compound	symmetry	case	method	remark	result
MgAu2Sn	P4/mmm, no. 123	-	r²SCAN	-	a-axis lattice constant 3.578 angstrom; unit-cell parameter c 6.082 angstrom
NiAl12	Im-3	(001) surface, 7.5 Å film	r2SCAN+rVV10	-	E_surf 1.15 J m⁻²
BaHfAs2O8	P-3, no. 147	bismuth-on-arsenic substitution, 25% Bi	HSE06	-	theoretical max. energy gap near EF 3.689 eV; theoretical gap between the highest occupied and lowest unoccupied levels 3.689 eV
Mn2Al	I4/mmm, no. 139	magnesium-on-manganese substitution, 1 in 18	r2SCAN+rVV10	-	substitution energy E_sub 2.02 eV
Li2OsCl6	R-3, no. 148	-	LDA	-	electronic density of states near the Fermi level (within about 0.4 eV) 0.512 states/eV per atom; degree of spin polarisation around EF -58.53 %; max. atomic spin moment ms 1.373 μB
Yb4H4BrCl3	I4mm, no. 107	-	PBEsol	doubtful: it relaxed to a cell whose proportions differ from the given one's by over 8%	theoretical VBM–CBM gap 0.39 eV
Sc3InAl2N6	P2/m, no. 10	neutral vacancy on the aluminum sublattice, 24-atom cell, from the pure elements	PBEsol	doubtful: this method may have relaxed the cell to another structure than the given one	defect formation energy 7.17 eV
Pt3Te8	R-3	(0001) surface, 3.6 Å film	MACE-MPA-0 (machine-learned potential)	-	E_surf 0.33 J m⁻²